DFT results

* intermetallic YFeIn₅ (space group P4/mmm), neutral B interstitial defect (Bᵢ), 28 atoms per supercell, pure elements as reference: BEEF-vdW (remark: doubtful: it includes the strain energy of another functional's geometry) E_form 2.0 eV
* intermetallic YGaAl₂ (space group P4/mmm), neutral Ga monovacancy (V_Ga), 32 atoms per supercell, pure elements as reference: DFT-PBEsol E_form 1.7 eV
* MnIr2Ga4 (space group C2/m): DFT-PBEsol unit cell dimension a 7.317 angstrom, lattice parameter b 4.219 angstrom, cell length c 7.164 angstrom, crystal density 11.47 g cm⁻³, average nearest-neighbour interatomic distance 2.522 angstrom, Mn–neighbour distance averaged over the 14 closest atoms 2.758 angstrom
* intermetallic MnFeAl₂(100) surface (space group I4̄m2), 5.4 Å slab: PBEsol+DMFT maximum long-time d-shell magnetic moment in the paramagnetic phase 3.483 μ_B, maximum instantaneous local moment of a d shell 3.624 μ_B
* La3Au3AsP2H3 (space group R3): PET-OMat-S+D3(BJ) (machine-learned potential) shear modulus (VRH average) 48.30 GPa, Young's modulus (Voigt–Reuss–Hill average) 122.8 GPa, highest Gamma-point phonon wavenumber of the calculated cell 1185 1/cm, energy of mixing ΔE_mix (reference states: LaAuAsH and LaAuPH, both in space group P3m1) -2.300 meV atom⁻¹, Poisson's ratio νH in the Hill approximation 0.271, longitudinal acoustic velocity (polycrystalline average) 4.114 km s⁻¹
* As3 Ga5 P1 Sb1(010) surface (space group Imm2), 6.1 Å slab: SCAN+rVV10 (remark: doubtful: it includes the strain energy of another functional's geometry) γ_surf 0.8 J/m2
* intermetallic MgY₄AuZn₂ (space group R3̄m): DFT-r2SCAN electronic density of states near the Fermi level (within about 0.4 eV) 0.689 states/eV per atom
* Ir8Cu (space group I4/mmm), (100) surface, 16.2 Å film: BEEF-vdW electronic density of states near the Fermi level (within about 0.2 eV) 1.320 states/eV per atom
* RhCuSe₄ (rhodium copper selenide) (space group P2/m), substitutional Fe on the Cu site (Fe_Cu), sublattice concentration 1/4: DFT-r2SCAN unit cell dimension a 4.986 angstrom, lattice parameter b 3.634 angstrom, cell length c 6.846 angstrom, average distance from the dopant site to its 4 nearest neighbors 2.420 angstrom, relative change in mean atomic volume -0.153 %
* intermetallic BaPtPdAl₂(110) surface (space group Cmme), 6.7 Å slab: r2SCAN+SOC electron work function 3.3 eV
* ordered Sn₀.₄₃₇₅Ge₀.₁₂₅Si₀.₄₃₇₅ (space group P2), substitutional Ga on the Sn site (Ga_Sn) (site 4 of 5), sublattice concentration 1/14: r2SCAN+SOC electronic density of states near the Fermi level (within about 0.4 eV) 0.148 states/eV per atom
* NaCl-type YS: HLE17 electronic density of states near the Fermi level (within about 0.4 eV) 0.475 states/eV per atom
* Ba1 Br2 H1 (space group P2/m), neutral Br monovacancy (V_Br) (14-fold site), 32-atom simulation cell: DFT (LDA) net spin magnetic moment per cell 1 μ_B, largest atomic spin magnetic moment 0.023 μ_B
* intermetallic MnAu₂ (space group Pnma), substitutional Zn on the Mn site (Zn_Mn), sublattice concentration 1/8: PBEsol+DMFT maximum long-time d-shell magnetic moment in the paramagnetic phase 3.851 μ_B, maximum instantaneous local moment of a d shell 3.938 μ_B
* Nb6WPt (space group I4/mmm): DFT-PBEsol electronic density of states near the Fermi level (within about 0.4 eV) 0.790 states/eV per atom
* Al3 As6 B2 In1 (space group P1), substitutional Ga on the Al site (Ga_Al) (site 2 of 3), sublattice concentration 1/6: vdW-DF3-opt1 (remark: doubtful: the k-points may have missed a band edge, or a crossing of bands) theoretical E_LUMO − E_HOMO 0.075 eV